Calculated properties

1. orthorhombic YMgGaS₄ (Imma): r²SCAN mean on site force constant (Y) 157 N/m, mean on site force constant (Mg) 72 N/m, mean on site force constant (Ga) 145 N/m, mean on site force constant (S) 118 N/m
2. orthorhombic FeCo₆Ga₅ (Cmmm): r²SCAN mean on site force constant (Fe) 170 N/m, mean on site force constant (Co) 153 N/m, mean on site force constant (Ga) 162 N/m
3. orthorhombic sodium tetrachlorocobaltate (Pnma): r²SCAN+U mean on site force constant (Na) 33 N/m, mean on site force constant (Co) 154 N/m, mean on site force constant (Cl) 65 N/m
4. orthorhombic KBaMnO₄ (Pnma): r²SCAN+U mean on site force constant (K) 33 N/m, mean on site force constant (Ba) 102 N/m, mean on site force constant (Mn) 690 N/m, mean on site force constant (O) 205 N/m
5. Mg(HSeO3)2·4H2O (C2/c): r²SCAN+rVV10 mean on site force constant (Mg) 181 N/m, mean on site force constant (H) 243 N/m, mean on site force constant (Se) 573 N/m, mean on site force constant (O) 398 N/m
6. Ti4CN3 (Pm-3m): r²SCAN mean on site force constant (Ti) 219 N/m, mean on site force constant (C) 272 N/m, mean on site force constant (N) 234 N/m
7. trigonal MnGeTeO₆ (P3̄1c): r²SCAN+U mean on site force constant (Mn) 100 N/m, mean on site force constant (Ge) 441 N/m, mean on site force constant (Te) 775 N/m, mean on site force constant (O) 256 N/m
8. hexagonal Ca₃(BO₃)As (P6₃/mmc): r²SCAN mean on site force constant (Ca) 102 N/m, mean on site force constant (B) 647 N/m, mean on site force constant (As) 76 N/m, mean on site force constant (O) 316 N/m
9. hexagonal SnTa₃S₆ (P6₃/mcm): r²SCAN mean on site force constant (Sn) 40 N/m, mean on site force constant (Ta) 306 N/m, mean on site force constant (S) 182 N/m
10. orthorhombic CuInSnS₄ (Imma): r²SCAN mean on site force constant (Cu) 49 N/m, mean on site force constant (In) 133 N/m, mean on site force constant (Sn) 164 N/m, mean on site force constant (S) 130 N/m
11. rhombohedral Cu₃ScS₃ (R3̄): r²SCAN mean on site force constant (Cu) 56 N/m, mean on site force constant (Sc) 97 N/m, mean on site force constant (S) 136 N/m
12. monoclinic bismuth diselenide (C2/m): r²SCAN+rVV10 mean on site force constant (Bi) 95 N/m, mean on site force constant (Se) 95 N/m
13. grandidierite MgAl₃SiO₆(BO₃): r²SCAN mean on site force constant (Mg) 204 N/m, mean on site force constant (Al) 354 N/m, mean on site force constant (Si) 762 N/m, mean on site force constant (B) 691 N/m, mean on site force constant (O) 356 N/m
14. MgZnF4 (Pnc2): r²SCAN mean on site force constant (Mg) 189 N/m, mean on site force constant (Zn) 181 N/m, mean on site force constant (F) 120 N/m
15. trigonal CaBiSbO₆ (P3̄1c): r²SCAN mean on site force constant (Ca) 99 N/m, mean on site force constant (Bi) 498 N/m, mean on site force constant (Sb) 564 N/m, mean on site force constant (O) 207 N/m
16. triclinic Na₆Be₈O₁₁ (P1̄): r²SCAN mean on site force constant (Na) 54 N/m, mean on site force constant (Be) 304 N/m, mean on site force constant (O) 268 N/m
17. BaGa2As2O7 (R32): r²SCAN mean on site force constant (Ba) 75 N/m, mean on site force constant (Ga) 393 N/m, mean on site force constant (As) 415 N/m, mean on site force constant (O) 244 N/m
18. TiAl3-type TaNi₃: r²SCAN mean on site force constant (Ta) 220 N/m, mean on site force constant (Ni) 150 N/m
19. tetragonal Sr₃CaMn₂O₈ (P4mm): r²SCAN+U mean on site force constant (Sr) 142 N/m, mean on site force constant (Ca) 96 N/m, mean on site force constant (Mn) 402 N/m, mean on site force constant (O) 171 N/m
20. trigonal barium tetragermanate (P321): r²SCAN mean on site force constant (Ba) 79 N/m, mean on site force constant (Ge) 538 N/m, mean on site force constant (O) 284 N/m
21. tetragonal Zr₂Pt₂GaSb (I4̄2d): r²SCAN mean on site force constant (Zr) 200 N/m, mean on site force constant (Pt) 183 N/m, mean on site force constant (Ga) 108 N/m, mean on site force constant (Sb) 173 N/m
22. monoclinic EuTiO₃Cl (C2/m): r²SCAN mean on site force constant (Eu) 198 N/m, mean on site force constant (Ti) 322 N/m, mean on site force constant (O) 197 N/m, mean on site force constant (Cl) 60 N/m
23. trigonal Pd₃As₂S₈ (P3̄m1): r²SCAN+rVV10 mean on site force constant (Pd) 209 N/m, mean on site force constant (As) 302 N/m, mean on site force constant (S) 153 N/m
24. tetragonal GaAlSb₂ (P4̄m2): r²SCAN+rVV10 mean on site force constant (Ga) 126 N/m, mean on site force constant (Al) 136 N/m, mean on site force constant (Sb) 151 N/m
25. Rb2MnF5 (P4/mmm): r²SCAN+U mean on site force constant (Rb) 33 N/m, mean on site force constant (Mn) 435 N/m, mean on site force constant (F) 103 N/m
26. hexagonal NaNd₃GeS₇ (P6₃): r²SCAN mean on site force constant (Na) 74 N/m, mean on site force constant (Nd) 113 N/m, mean on site force constant (Ge) 266 N/m, mean on site force constant (S) 118 N/m
27. Ba2ZrVO6 (I4/mmm): r²SCAN+U mean on site force constant (Ba) 119 N/m, mean on site force constant (Zr) 327 N/m, mean on site force constant (V) 306 N/m, mean on site force constant (O) 158 N/m
28. cubic antiperovskite Ca₃SnO: r²SCAN mean on site force constant (Ca) 87 N/m, mean on site force constant (Sn) 76 N/m, mean on site force constant (O) 98 N/m
29. orthorhombic AgTaS₃ (Cmcm): r²SCAN mean on site force constant (Ag) 63 N/m, mean on site force constant (Ta) 283 N/m, mean on site force constant (S) 163 N/m
30. AuIn5S8 (F-43m): r²SCAN mean on site force constant (Au) 31 N/m, mean on site force constant (In) 122 N/m, mean on site force constant (S) 120 N/m
31. tetragonal Zn₂SnSiAs₄ (I4̄): r²SCAN mean on site force constant (Zn) 101 N/m, mean on site force constant (Sn) 175 N/m, mean on site force constant (Si) 200 N/m, mean on site force constant (As) 167 N/m
32. cubic ZnSi₆₄ (P4̄3m): r²SCAN mean on site force constant (Zn) 94 N/m, mean on site force constant (Si) 213 N/m